Simulation summary

HSE06 run on Zr6O11 (Pmm2), (010) surface, ending in Zr3O6 over Zr3O5, from the bulk band edges finished: electron affinity = 1.78 eV
HSE06 run on Ag2HgSnSe3S(110) surface (Cm), terminated by half a layer of Hg over Se, from the bulk band edges finished: electron affinity = 5.08 eV
r²SCAN run on SmMg2H7(101) surface (P41212), terminated by 3 H over H, from the bulk band edges (remark: 4f levels left out) finished: electron affinity = 2.79 eV
HSE06 run on BaTm2CoO5 (Pnma), (100) surface, ending in 2 O over Tm, from the bulk band edges (remark: 4f levels left out) finished: electron affinity = 0.89 eV
HSE06 run on Sr3Al2O6(105) surface (I4/mmm), terminated by O over O, from the bulk band edges finished: electron affinity = 1.75 eV
r²SCAN run on Cu2FeSiS4 (Pmn21), (010) surface, ending in Cu2S2 over SiS, from the bulk band edges finished: electron affinity = 4.29 eV
r2SCAN+rVV10 run on Cs2PSe5(101) surface (P-1), terminated by Cs over 3 Se, from the bulk band edges finished: electron affinity = 2.60 eV
r2SCAN+U+rVV10 run on Ni(N2H5)2(SO4)2(010) surface (P-1), terminated by H over O, from the bulk band edges finished: electron affinity = 2.33 eV
HSE06 run on Ag2GaBS4 (I-4), (110) surface, ending in S over AgB, from the bulk band edges finished: electron affinity = 3.62 eV
r²SCAN run on CsNdP4O12(100) surface (P21), terminated by O over O and P, from the bulk band edges (remark: 4f levels left out) finished: electron affinity = 2.38 eV
HSE06 run on Ag2CuPSe4(001) surface (I-4), terminated by Cu (out of AgCu) over 2 Se, from the bulk band edges finished: electron affinity = 4.24 eV
r²SCAN run on Hf2N2S (P-3m1), (01-11) surface, ending in N over Hf, from the bulk band edges finished: electron affinity = 4.04 eV